{"compound": "an antiparallel bilayer of H-WTe2 sliding from AbA BaB to AbA CbC stacking", "system": "sites lettered from the bottom, anions in capitals", "method": "LDA", "remark": "not checked against measurements", "lattice constant (fixed at the monolayer value) [Å]": 3.475, "barrier to interlayer sliding (initial stacking AbA BaB) [meV per unit cell]": 66.64, "sliding energy barrier per unit area from AbA BaB stacking [meV Å⁻²]": 6.374, "interlayer sliding barrier starting from AbA CbC stacking [meV per unit cell]": 0.94, "max. interlayer shear stress (initial stacking AbA BaB) [MPa]": 1131}
{"compound": "ZrSi2", "space_group": "Cmcm", "system": "interstitial B, B takes a site of Si and pushes that atom out, under 1 bar each of B2H6 and H2, if no compound forms", "method": "RPBE on rescaled r2SCAN geometries", "remark": "not checked against measurements", "log10 of the boron solubility (atoms per host atom) at 100 °C": -26.1, "log10 of the boron solubility (atoms per host atom) at 400 °C": -12.3, "log10 of the boron solubility (atoms per host atom) at 800 °C": -5.7}
{"compound": "amorphous oxide of In and Zn in the atomic ratio 2:1", "system": "In atom (neighbours O at 2.05, 2.12, 2.15 and 2.22 Å; H at 1.89 Å; nearest metal In at 3.13 Å; 1.89 Å from the defect) at an O vacancy holding one H (charge +1; as H on metal; the missing O was bonded to 3 In and 1 Zn; nearest metals In at 2.0 Å, Zn at 2.2 Å, In at 2.2 Å, In at 2.7 Å and Zn at 3.3 Å)", "method": "r2SCAN", "remark": "such values missed their lab check, which had only other elements; a learned potential made the glass; the sign means little, as η is near 1", "indium-115 quadrupolar coupling C_Q [MHz]": 151, "quadrupolar asymmetry": 0.97}
{"compound": "HCl etching of the Sn-O bond of the Sn(OH)3-OZn(OH)(H2O)2 cluster (model of an In, Ga, Zn or Sn oxide, e.g. IGZO or ITO) in water", "system": "microsolvated by 3 additional H2O, c(preassociated etchant) = 1 mol/L, entering ligand first adds to the metal center", "method": "LC-ωPBE-D3(BJ)/SMD//B3LYP-D4", "remark": "this method missed its lab check; includes the metal's uptake of water; the metal may hold too few waters; forms with a further bridge, which can be much lower, were left out", "G_rel of the 1st TS (forming Sn–Cl bond, 25 °C, zero at separated reactants) [kJ/mol]": -113.0, "relative free energy of the product complex (PC) at 25 °C, with the sum of the isolated reactants set to zero [kJ/mol]": -126.3}
{"compound": "the reaction Ni(EtCp)2(g) + 14 NH3(g) → Ni(s) + 14 HCN(g) + 23 H2(g)", "method": "r2SCAN+rVV10//rev-vdW-DF2", "remark": "this method missed its lab check, putting depositions too far uphill", "electronic energy of reaction [eV]": 33.57, "reaction free energy at 200 °C with each gas at 1 bar [eV]": 14.29, "reaction free energy at 300 °C with each gas at 1 bar [eV]": 11.38, "reaction free energy at 400 °C with each gas at 1 bar [eV]": 8.41}
{"compound": "pristine (0001) facet of Co", "system": "ordered monolayer of the thiol C18H38S (R-SH → RS* + ½ H2, R = octadecyl), surface density 3.81 molecules per nm², 1 in each cell", "method": "rev-vdW-DF2", "remark": "not checked against measurements", "per-molecule reaction energy ΔE_r (from the uncoated surface and gaseous reactant, ΔE_r < 0 favorable) [eV]": -3.17, "area-normalized reaction energy with respect to the uncoated substrate and the vapor (negative values favorable) [eV/nm²]": -12.1, "work function of the unfunctionalized surface [eV]": 5.22}
{"compound": "one He atom on free-standing monolayer 1H-MoS2 with a vacancy of one Mo and all its six S neighbours", "system": "translocation transition state", "method": "RPBE-D3(0) on r2SCAN+rVV10 geometries", "total magnetic moment μ_tot (spin contribution) [μ_B]": 6}
{"compound": "Cu_5 cluster on the clean IrO2(110) surface", "system": "lowest-energy structure found, unreacted with the surface", "method": "RPBE", "remark": "the same calculation in r2SCAN+rVV10 missed its lab check; may include a change of the surface itself; the thin slab distorts", "binding energy per atom relative to isolated adatoms (positive = bound) [eV]": 0.39, "energy cost of splitting off one atom as an isolated adatom [eV]": 0.39, "formation energy per atom relative to the bulk metal [eV]": 0.29, "average energy per atom needed to remove all atoms of the cluster from the surface to vacuum as free atoms [eV]": 2.75, "ΔE of fission into supported clusters of size 3 and 2 [eV]": 0.46}
{"compound": "wurtzite GaN", "space_group": "P63mc", "system": "B on Ga's site next to Fe on Ga's site, charge 0, spin 5/2, about C1 symmetry, nucleus: Ga with 4 N at 1.95 to 1.96 Å, 3.22 Å from the atom with the most spin", "method": "r2SCAN on HSE06 geometries", "nuclear quadrupole coupling constant (NQCC) of gallium-69 [MHz]": -2.12, "∫(ρ↑ − ρ↓) dV over the atom's Voronoi cell [electrons]": 0.011}
{"compound": "β-Si3N4(0001) with 6.0 NH2 and 6.0 NH per nm²", "system": "Si atom (in Cl4H3N2Si2; bonded to N, Cl and Si, and to N of the surface) of the adsorbed product of the step N-Si(SiCl3)Cl2* + N2H4 → N-Si(SiCl3)Cl(NHNH2)* + HCl (earlier: Si2Cl6 binds at N-H and loses Cl as HCl; SiCl3 = trichlorosilyl), coverage 0.67 per nm²", "method": "r2SCAN ΔSCF on r2SCAN+rVV10 geometries", "remark": "its lab check passed, but had no case like this; the product may have lower forms", "Si 2p3/2 binding energy (referenced to the vacuum level of the adsorbate-free surface, calibrated to one measured line) [eV]": 105.99, "ΔBE(Si 2p3/2) vs. the substrate peak [eV]": 1.32, "initial-state contribution to the Si 2p3/2 core-level shift relative to the substrate peak [eV]": 1.24, "final-state (screening) contribution to the Si 2p3/2 binding energy shift from the substrate line [eV]": 0.08}
{"compound": "Ge-doped AlSb (F-43m, 5.4×10²⁰ cm⁻³, 3.12% of Al sites substituted)", "system": "periodically repeated neutral impurity, at the pure host's r2SCAN+rVV10 lattice constants, SOC not included", "method": "LAK on r2SCAN geometries", "remark": "not checked against measurements", "calculated majority-spin in-gap impurity band centroid above the valence band edge [eV]": 1.15, "calculated offset from the valence band maximum to the bottom of the majority-spin in-gap dopant band [eV]": 0.79, "calculated in-gap impurity band (IB) upper edge for majority spin (VBM = 0) [eV]": 1.26, "fractional occupation of the majority-spin impurity band in the band gap [%]": 95, "in-gap IB weight on Ge (majority spin, ↑) [%]": 20, "contribution from the neighbours of Ge to the impurity band in the band gap (majority spin) [%]": 51}
{"compound": "H3O⁺-assisted hydrolysis of SiF3–OSiH3 (a cluster mimicking SiO2) at the Si–O bond in water", "system": "A-type (associative) path, +1 explicit H2O, 1 M etchant", "method": "DLPNO-CCSD(T)/CBS//B3LYP-D4 plus ωB97M-V/SMD solvation", "remark": "this method missed its lab check; with so few waters the barrier may be far off", "ΔG‡ at 25 °C (maximum rise in G from the reactants or any prior minimum) [kJ/mol]": 109.3, "log10 of the pseudo-first-order Eyring rate constant per bond in s⁻¹ at 25 °C and 1 mol/L etchant": -6.4}
{"compound": "amorphous InGaZnO4 with 6.9 OH per nm²", "system": "band of the antisymmetric deformation of SiH3 bonded to O (the lower in wavenumber of 2 such; one mode per cell) at the reacting site after the step O-H* + SiH3(NiPr2) → O-SiH3* + HNiPr2, 1.2 nm² cell", "method": "r2SCAN+rVV10", "remark": "not checked against measurements; one small patch, and a learned potential made the glass; the product may have lower forms", "surface-normal component of the infrared intensity per cell [km/mol]": 1.5}
{"compound": "In–P bond cleavage in In(OH)2(H2O)-PH2 (InP cluster model) by acetic acid in aqueous solution", "system": "pathway with the entering group first bound to the metal, at 1 M etchant with 3 more explicit waters", "method": "ωB97M-V/C-PCM//B3LYP-D4", "remark": "this method missed its lab check; the change with temperature is unreliable; the metal has fewer neighbors than in many solids, so may react far more easily than its film; the metal may hold too few waters; ωB97M-V's barriers on metals are below measured ones", "log10 of the pseudo-first-order Eyring rate constant per bond in s⁻¹ at 80 °C and 1 mol/L etchant": -1.4}
{"compound": "2×1-reconstructed Si(100) slab with both atoms of every dimer singly Cl-terminated", "system": "surface Cl atom (bonded to Si, and to Al of the adsorbate; 0.2 Å below the adsorbate-free surface's top heavy atom) beside intact adsorbed AlHMe2, adsorbed at an areal density of 0.85/nm²", "method": "r2SCAN ΔSCF on r2SCAN+rVV10 geometries", "remark": "its lab check passed, but had no case like this; at best metastable, as a reacted form is lower", "Cl 2p3/2 binding energy (referenced to the vacuum level of the adsorbate-free surface, calibrated to one measured line) [eV]": 205.12}
{"compound": "4H-SiC", "space_group": "#186", "system": "La dopant on a C site, 4H polytype, C site of h type, +2 charge state, 1 unpaired electron, La moved off the substitutional position, 1×10^20 cm⁻³ defects, no phonon–carrier scattering", "method": "HSE06 (partly with r2SCAN force constants) + T-matrix and Boltzmann transport", "remark": "the same calculation in r2SCAN missed its lab check on dopants that give free carriers; the defect's scattering is probably a little low; leaves out scattering by the defect's spin or reorientation; from a small supercell, whose images affect the defect strongly", "mean phonon-defect scattering rate τ⁻¹ at a frequency of 2 THz [ns⁻¹]": 4.2, "mean phonon-defect scattering rate τ⁻¹ at a frequency of 3 THz [ns⁻¹]": 340, "mean phonon-defect scattering rate τ⁻¹ at a frequency of 4 THz [ns⁻¹]": 330, "mean phonon-defect scattering rate τ⁻¹ at a frequency of 6 THz [ns⁻¹]": 78, "mean phonon-defect scattering rate τ⁻¹ at a frequency of 8 THz [ns⁻¹]": 190, "mean phonon-defect scattering rate τ⁻¹ at a frequency of 12 THz [ns⁻¹]": 200}
{"compound": "bare Cu(100)", "system": "Cl atom (bonded to B, and to Cu of the surface; one of 2 alike) of intact adsorbed BCl3, coverage 0.99 per nm²", "method": "r2SCAN on r2SCAN+rVV10 geometries", "initial-state Bader charge of Cl (no core hole) [e]": -0.67, "q_Bader(Cl) with the core hole (hole charge included) [e]": -0.06, "Bader electrons gained by the adsorbate upon core-hole creation (overestimates the charge transfer)": 0.58}
{"compound": "hydroxylated monoclinic ZrO2(-111), with 2.3 terminal OH, 2.3 bridging OH and 2.3 H2O per nm²", "system": "reaction O-H* + TiCl4 → O-TiCl3* + HCl (first ligand exchange), 1.33 nm² surface cell", "method": "r2SCAN+rVV10", "remark": "includes a rearrangement of the surface; other bonds change too", "zero-point energy correction to the adsorption energy before reaction [eV]": 0.04}
{"compound": "P42/mnm phase of SnO2 containing 1.1×10²¹ selenium atoms per cm³ in place of 4.17% of its tin atoms", "system": "periodically repeated neutral dopants, lattice constants fixed at the undoped r2SCAN values, no SOC", "method": "TASK on r2SCAN geometries", "remark": "not checked against measurements", "calculated average position of the impurity-derived gap band with respect to the valence band top [eV]": 0.73, "calculated lowest energy of the dopant-induced band in the gap, referenced to the top of the valence band [eV]": 0.54, "calculated upper edge of the in-gap impurity band relative to the VBM [eV]": 0.79, "occupancy of the in-gap impurity band [%]": 100, "Se site-projected character of the impurity band (IB) within the bandgap [%]": 19, "total projected weight of the in-gap impurity states on Se's neighbors [%]": 59}
{"compound": "the third transition state in the aqueous cleavage of the Si-O bond of Si(C6H5)(OH)2-OSiH3 (a cluster model of a low-k film or a silane's monolayer) by water (helped by H3PO4)", "system": "3 further explicit waters, etchant at 1 mol/L, associative path; at this point: Si-O breaks and H transfer", "method": "B3LYP-D4/C-PCM", "Si–O(leaving group) distance [Å]": 1.949, "imaginary frequency (absolute value) [cm⁻¹]": 642}
{"compound": "rutile TiO2", "space_group": "P42/mnm", "system": "Ga on Ti's site, net spin 1 μB at charge 0 and 0 μB at charge -1", "method": "HSE06", "remark": "depends on the cell's size; such values missed their lab check", "effective vibrational quantum ħΩ at charge 0 along the generalized coordinate Q between charge states 0 and -1 [meV]": 26, "lattice relaxation energy in charge state -1, starting from the relaxed structure of charge state 0 [eV]": 1.42, "mean number of phonons emitted (Huang–Rhys factor) on relaxing in charge state -1 from the charge 0 geometry": 43, "effective vibrational quantum ħΩ at charge -1 along the generalized coordinate Q between charge states 0 and -1 [meV]": 29, "emission bandwidth at 0 K for electron capture by a center of charge 0 [eV]": 0.53}
{"compound": "elementary step Si2H6(ads) + Cl(ads) → SiH3SiH2(ads) + HCl(ads) on Si-terminated Mo3Si(110) at a precoverage of 8.9 Cl nm⁻²", "system": "1.35 nm² surface supercell", "method": "r2SCAN+rVV10//rev-vdW-DF2", "remark": "the same calculation in rev-vdW-DF2 missed its lab check on clean surfaces' barriers; the layer rearranges into a higher form than its reference, and a lower one may exist; the barrier may be too high, as the path starts above the reactants' lowest state; the surface itself rearranges", "activation barrier for the back reaction starting from separately adsorbed products [eV]": 1.36}
{"compound": "reaction CH3CH(CH2)CH3* → CH3C(CH2)CH3* + H* on Al-terminated D023-ZrAl3(110)", "method": "RPBE//rev-vdW-DF2", "remark": "not checked against measurements", "reaction energy for separately adsorbed reactants and products [eV]": 0.35}
{"compound": "the gas-phase ligand exchange Mo((CH3)3CN)2(N(CH3)2)2 + SiH2Cl2 → Mo((CH3)3CN)2(N(CH3)2)Cl + SiH2ClN(CH3)2", "method": "r2SCAN-D4//ωB97X-D3(BJ)", "remark": "not checked against measurements", "activation enthalpy at 298 K relative to the separated reactants on the singlet surface [kJ/mol]": 3.3}
{"compound": "Ta(CH3OH)(CH3O)2N* → Ta(CH3O)2N* + CH3OH* on the N-terminated ε-TaN(10-11) surface", "method": "r2SCAN+rVV10//rev-vdW-DF2", "remark": "this method puts whole depositions too far uphill", "reaction energy for separately adsorbed reactants and products [eV]": -0.70}
{"compound": "α-Al2O3", "space_group": "#167", "system": "As dopant on an O site, 1 × 10²⁰ cm⁻³ neutral defects, each with 1 unpaired spin", "method": "r2SCAN + T-matrix and Boltzmann transport", "remark": "this method missed its lab check; leaves out scattering by the defect's spin or reorientation", "average phonon-defect scattering rate at 2 THz due to force-constant changes only [ns⁻¹]": 2.4, "average phonon-defect scattering rate at 3 THz due to force-constant changes only [ns⁻¹]": 17, "average phonon-defect scattering rate at 4 THz due to force-constant changes only [ns⁻¹]": 140, "average phonon-defect scattering rate at 6 THz due to force-constant changes only [ns⁻¹]": 230, "average phonon-defect scattering rate at 8 THz due to force-constant changes only [ns⁻¹]": 190, "average phonon-defect scattering rate at 12 THz due to force-constant changes only [ns⁻¹]": 210}
{"compound": "amorphous In-Ga-Zn oxide (In:Ga:Zn = 1:3:6)", "system": "Ga atom (bonded to 4 O; 2.39 Å from the defect) at an O vacancy holding one H (charge +1; as H on metal; the missing O was bonded to 2 Ga and 2 Zn; nearest metals Zn at 1.8 Å, Ga at 1.9 Å, Ga at 2.4 Å, Zn at 2.4 Å and Ga at 3.5 Å)", "method": "r2SCAN", "remark": "such values missed their lab check; a learned potential made the glass; the sign means little, as η is near 1", "⁷¹Ga NMR quadrupolar coupling parameter C_Q [MHz]": -25.5, "quadrupolar asymmetry": 0.90}
{"compound": "BOC(CH3)(CHC(CH3)(O)) adsorbed on Mo(111)", "method": "r2SCAN+rVV10//rev-vdW-DF2", "remark": "the same calculation in rev-vdW-DF2 missed its lab check", "formation energy referenced to gas-phase BH3, H2O, CH4 and H2 [eV]": 1.54}
{"compound": "AlN", "system": "complex of a Mg dopant on an Al site and a Hf dopant on an Al site, charge +1, spin 1/2, about Cs symmetry, nucleus: Al with 4 N at 1.87 to 1.91 Å, 1.91 Å from the atom with the most spin", "method": "PBEsol on HSE06 geometries", "²⁷Al C_Q [MHz]": 4.48, "∫(ρ↑ − ρ↓) dV over the atom's Voronoi cell [electrons]": 0.001}
{"compound": "amorphous SiO2/amorphous InGaZnO4 heterostructure", "system": "O atom (bonded to 2 Si at 1.63 to 1.66 Å with an angle of 131°; 1.5 Å from the defect's centre; 5.4 Å into the amorphous SiO2 from the interface) at interstitial H (charge +1; 4.1 Å into the amorphous SiO2 from the interface) in a stack", "method": "PBEsol ΔSCF on HSE06 geometries", "remark": "atoms' shifts narrowly missed their lab check; one small model of the interface", "O 1s BE shift vs. the same atom without the defect [eV]": 1.55, "initial-state contribution to the O 1s core-level shift relative to the same atom without the defect [eV]": 1.72, "screening part of the defect-induced O 1s core-level shift (same atom, with vs. without the defect) [eV]": -0.17}
{"compound": "C", "space_group": "#227", "system": "complex of substitutional O and substitutional Ge, charge 0, Cs symmetry, atom: the defect's O, with 2 C and 1 Ge as neighbours", "method": "r2SCAN", "highest single-atom vibrational wavenumber with all other atoms frozen [cm⁻¹]": 900, "middle principal Einstein frequency of the atom with the rest of the lattice held fixed [cm⁻¹]": 866, "single-atom vibrational frequency in the softest direction with all other atoms frozen [cm⁻¹]": 497}
{"compound": "amorphous oxide of Ga and Zn in the atomic ratio 5:1", "system": "O atom (bonded to 3 Ga; 3.31 Å from the defect) at interstitial H (charge +1; as a hydroxyl; nearest metals Ga at 2.3 Å, Ga at 2.3 Å, Ga at 2.5 Å, Ga at 3.3 Å and Ga at 3.3 Å)", "method": "r2SCAN", "remark": "not checked against measurements; a learned potential made the glass; without the cell's charged background, about 0.2 eV higher per unit of positive charge; with the core hole its sign may differ", "initial-state chemical shift of the O 1s binding energy from its mean in the defect-free film [eV]": -0.14, "O 1s binding energy shift without final-state effects, relative to the same atom in the absence of the defect [eV]": 0.50}